At the DFT-r2SCAN level, an La atom inserted into amorphous W4N (relaxed from the largest voids, mean over sites) (remark: not checked against measurements; a learned potential made the glass) shows an E_sol vs. bulk La of 1.84 eV. According to PBEsol on r2SCAN geometries, interstitial Zr in a-SiN:H with 20 at.% H (charge 0, mean over cells' lowest sites) (remark: not checked against measurements; the glass is a bond-switching model; the guest binds to a flaw of the glass in some cells) has an E_sol vs. bulk Zr of -0.64 eV and a solution energy relative to a free Zr atom of -7.43 eV. At the RPBE on rescaled r2SCAN geometries level, interstitial C in Os [P63/mmc] (most stable site, C next to 6 Os, C taken from CH4 with release of H2) (remark: the same calculation in r2SCAN missed its lab check on heats of solution) shows a solution energy E_sol excluding zero-point energy of 4.37 eV and an impurity solution energy after r2SCAN zero-point correction of 3.84 eV. At the RPBE on r2SCAN geometries level, Y on Ta's site in TaN [P-6m2] (remark: not checked against measurements) shows a solution energy of Y relative to bulk Y and bulk Ta of 1.47 eV.